## amorphous In-Ga oxide (In:Ga = 1:5), Ga atom (bonded to 4 O; 2.40 Å from the defect) at interstitial H (charge +1; as a hydroxyl; nearest metals Ga at 2.4 Å, Ga at 2.5 Å, In at 2.5 Å, Ga at 2.7 Å and Ga at 3.3 Å)
LAK on r²SCAN geometries results
remark: such values missed their lab check; a learned potential made the glass
quadrupole coupling C_Q of ⁷¹Ga: 17.0 MHz

## ScAl (space group Pm-3m), Os migration by the vacancy mechanism, starting from Os on Sc's site and a vacancy of Sc, whose lowest pair has Os moved to Al's site
r2SCAN results
remark: not checked against measurements; activation energies built on it missed their lab check
migration barrier (in all three dimensions): 1.87 eV
top of the highest hop in which the guest moves (above the lowest guest-vacancy pair): 1.87 eV

## MoSi2 (space group I4/mmm), Be on Si's site
r2SCAN results
magnetic moment of Be: 0 μB
relaxation volume: -2.8 Å³
shortest Be-Si distance: 2.46 Å
shortest Be-Mo distance: 2.62 Å

## α-Ti (space group #194), interstitial He atom, in the lowest form on its migration path
r2SCAN results
remark: a rival form or path lies close; the same calculation in PBEsol missed its lab check
relaxation volume: 6.9 Å³

## AlH(CH$_3$)$_2$* dissociation to Al(CH$_3$)$_2$* + H* on the RuAl(110) surface exposing both Al and Ru
RPBE//rev-vdW-DF2 results
remark: it probably has a faster way to split
activation barrier from the adsorbed reactant: 0.23 eV
energy of the transition state relative to the gas-phase reactant: -1.75 eV

## monoclinic ordered Ga$_{0.125}$Al$_{0.875}$N (space group #8), Sr-on-Al substitution, an ordered alloy, on the 2a site with 4 N neighbours at a mean 1.90 Å
DD-RSH-CAM results
remark: a lower state may be missing; a further charge may be stable; this method missed its lab check
highest stable charge: 2 e
lowest stable charge: -1 e

## SiH$_2$F on Pt(111)
rev-vdW-DF2 results
remark: this method missed its lab check
formation energy (against HF(g), SiH4(g) and H2(g)): -2.44 eV

## ZrSiO$_4$ glass, reaction Si-O + NH3 → Si-NH2 + H-O of one molecule with one Si-O bond, at one 1.64 Å bond picked for a low transition state, with the attacked Si bonded to 4 O, and the leaving O to 1 Si and 2 Zr at angles of 100° and 137° to the bond
r²SCAN+rVV10 results
remark: this method missed its lab check on reaction energies; a learned potential made the glass; other bonds change too; the search is unsure in glasses with a metal
reaction energy (from the free gas and the empty glass, negative if favourable): -0.21 eV

## the reaction SiHCl3* → SiCl3* + H* on Ni/Si-terminated NiSi(111) precovered with 6.9 Cl per nm², 1.16 nm² cell
harmonic transition-state theory on RPBE//rev-vdW-DF2 results
remark: the barrier may be too high, as the path starts above the reactants' lowest state; the layer rearranges into a higher form than its reference, and a lower one may exist; may be too fast, as any rise to the separated fragments isn't counted; the reactant is unbound in this method, so this means little
log10 of the forward rate constant in s⁻¹ (200 °C): -8.7
log10 of the forward rate constant in s⁻¹ (300 °C): -5.1
log10 of the forward rate constant in s⁻¹ (400 °C): -2.6

## F-43m phase of BAs with C-for-B substitution at 6.25% of the B positions (doping level 2.3×10²¹ cm⁻³), periodic array of neutral dopants, at the undoped r2SCAN lattice, no spin-orbit coupling
HSE06 on r²SCAN geometries results
remark: not checked against measurements
Fermi level above the conduction band edge (undoped host with as many electrons in rigid bands): 0.450 eV
density of states at the Fermi level (undoped host with as many electrons in rigid bands): 9.2e+21 per eV per cm³

## lithium-doped Hf$_{0.5}$Zr$_{0.5}$O$_2$ in the polar Pca2_1 phase, Li on 6.25% of cation sites with compensating V_O on 4.69% of O sites, stress-free, one quasi-random Hf15Zr15Li2O61 cell, uniform polarization reversal with oxygen crossing the cation planes, through Pbcm
r²SCAN+rVV10 results
remark: not checked against measurements; the polar phase is strongly distorted
switching barrier: 169.3 meV per formula unit
energy of the reversed state relative to the start, with the dopants left in place: 26.1 meV per formula unit
spontaneous polarization (half the charge switched along c): 71.6 μC/cm²

## Ge dangling bond (backed by three Si) with added F near the interface of SiO2 on relaxed Si0.75Ge0.25(001), 0.6 Å into the Si0.75Ge0.25 from interface 2
r2SCAN results
remark: one site in one model; the site was built around H, so may be tight; a lower structure may be missing; not checked against measurements
passivation reaction energy (negative if exothermic) exchanging atoms with F2 molecules (Fermi level at mid-gap of Si0.75Ge0.25): -3.78 eV
passivation reaction energy (negative if exothermic) from HF, releasing 1/2 H2 (Fermi level at mid-gap of Si0.75Ge0.25): -0.97 eV

## α-quartz SiO$_2$ (space group #154), complex formed by an interstitial H atom and a N-on-O substitution, net spin 1 μB at charge -1 and 0 μB at charge -2, in a metastable form at charge -2
HISS results
remark: one charge is never the lowest (negative U); the pair isn't bound at some charges; such values missed their lab check
relaxation energy (charge -1, from the geometry of charge -2): 2.53 eV

## amorphous Ga-Zn oxide (Ga:Zn = 1:1), O atom (neighbours Zn at 1.98 Å (which has 4 O), Zn at 1.98 Å (4 O), Zn at 2.01 Å (4 O), Zn at 2.03 Å (4 O); 2.69 Å from the defect) at an O vacancy (charge +2; the missing O was bonded to 1 Ga and 2 Zn; nearest metals Zn at 1.9 Å, Ga at 2.4 Å, Zn at 2.4 Å, Ga at 2.7 Å and Zn at 2.8 Å)
r2SCAN results
remark: not checked against measurements; a learned potential made the glass; without the cell's charged background, about 0.2 eV higher per unit of positive charge; with the core hole its sign may differ
initial-state O 1s binding-energy shift (relative to its element's mean in the defect-free film): 0.16 eV
initial-state O 1s binding-energy shift (relative to the same atom without the defect): 0.99 eV

## SiCl3F adsorbed on Si/Ti-terminated Ti5Si3(0001)
detailed balance with unit sticking on RPBE//rev-vdW-DF2 results
remark: the same calculation in rev-vdW-DF2 missed its lab check on binding energies; the program warned about an electronic state
log10 of the desorption rate constant in s⁻¹ (200 °C): 6.4
log10 of the desorption rate constant in s⁻¹ (300 °C): 8.1
log10 of the desorption rate constant in s⁻¹ (400 °C): 9.3

## C$_2$H$_4$NO$_2$⁻ binding to [Ce(C$_2$H$_4$NO$_2$)$_2$(H$_2$O)$_5$]⁺ in water to give [Ce(C$_2$H$_4$NO$_2$)$_3$(H$_2$O)$_3$] with release of 2 H$_2$O, ligand, in any protonation state: glycinate
ωB97M-V/SMD//B3LYP-D4 with 12 explicit outer waters results
remark: this method missed its lab check; the method's mean absolute error on like measurements is 2.5 log units
log10 of the binding constant at 25 °C: 0.3
standard Gibbs energy of reaction at 25 °C: -1.5 kJ/mol

## Si2=N• dangling bond near the Si$_2$N$_2$O/Si(001) interface, 0.9 Å into the amorphous Si2N2O from interface 1, total charge +1, reaction: N-H → bare N + H in a nearby bond
HISS results
remark: one path at one site in one model; the atom ends bonded to another, not bare; an end point may not be fully relaxed; not checked against measurements
energy of the final state relative to the neutral passivated site alone and a hole at the valence edge of Si: 1.92 eV

## amorphous In-Ga-Zn-O (In:Ga:Zn = 5:1:3), O atom (bonded to 3 In and 1 Zn; to 3 In without the defect; 2.98 Å from the defect) at an O vacancy holding one H (charge -1; as H on metal; the missing O was bonded to 2 In and 2 Zn; nearest metals In at 1.6 Å, In at 2.0 Å, Zn at 2.1 Å, Zn at 3.2 Å and Zn at 3.5 Å)
r2SCAN results
remark: not checked against measurements; a learned potential made the glass; metals trap two of the electrons, and in HSE06 such forms are almost never as stable as charge +1; without the cell's charged background, about 0.2 eV higher per unit of positive charge; with the core hole its sign may differ
initial-state O 1s binding-energy shift (relative to its element's mean in the defect-free film): 0.22 eV
initial-state O 1s binding-energy shift (relative to the same atom without the defect): 0.45 eV

## a-In-Zn-O (cation ratio In:Zn = 5:1), O atom (bonded to 4 In; 3.49 Å from the defect) at an O vacancy with one H 2.3 Å away (charge -1; as H on metal; the missing O was bonded to 1 In and 2 Zn; the metals nearest to the vacant site are Zn at 1.5 Å, Zn at 1.6 Å, In at 1.8 Å, In at 3.0 Å and In at 3.7 Å)
HSE06 on r²SCAN geometries results
remark: such values missed their lab check; a learned potential made the glass; it may ionize in a larger cell; metals trap two of the electrons, and in HSE06 such forms are almost never as stable as charge +1
quadrupole coupling C_Q of ¹⁷O: 3.31 MHz

## reaction of SiH$_3$N(CH$_3$)$_2$ with CH$_3$SH to form SiH$_3$SCH$_3$ and HN(CH$_3$)$_2$ in the gas phase
PBE0-D3(BJ)//ωB97X-D3(BJ) results
remark: the same calculation in ωB97M-V missed its lab check on activation energies; part of the path wasn't followed, so the barrier may be higher
activation enthalpy at 298 K (from separated reactants, singlet path): 47.6 kJ/mol

## zinc-blende SiGe (space group F-43m), Ni on Si's site, an ordered alloy, charge -1, spin 1/2, about Cs symmetry, nucleus: Ni with 4 Ge at 2.29 to 2.35 Å, part of the defect and with the most spin
r²SCAN on HSE06 geometries results
remark: not the lowest state that a search found; not HSE06's ground state
net spin on the atom (in its Voronoi cell): 0.577 electrons

## O vacancy holding one H in amorphous Ga-Zn oxide (Ga:Zn = 5:1), mean over sites
r²SCAN + transition-state theory results
remark: a learned potential made the glass; not checked against measurements
log10 of the lowest-barrier hop's rate per second (charge +1, H moves among the metals, at 250 °C): -1.1

## Mg substituting for Al at the Σ5 (310)[001] symmetric tilt grain boundary in L12 Al3Sc, one solute atom per 1.06 nm²
r2SCAN results
remark: not checked against measurements
segregation energy from a substitutional site in bulk Al3Sc (negative if bound) (most stable site): -0.34 eV

## a-In-Ga-O (cation ratio In:Ga = 1:2), In atom (with a share of the trapped electrons; neighbours O at 2.15, 2.21, 2.28 and 2.63 Å; nearest metal In at 2.77 Å; 3.51 Å from the defect) at interstitial H (charge -1; as a hydroxyl; nearest metals Ga at 2.4 Å, Ga at 2.4 Å, Ga at 2.5 Å, Ga at 2.7 Å and In at 2.9 Å)
r²SCAN ΔSCF results
remark: not checked against measurements; a learned potential made the glass; metals trap two of the electrons, and in HSE06 such forms are almost never as stable as charge +1; includes a lasting rearrangement of the glass; without the cell's charged background, about 0.2 eV higher per unit of positive charge
core-level In 3d binding-energy shift (relative to its element's mean in the defect-free film): -0.34 eV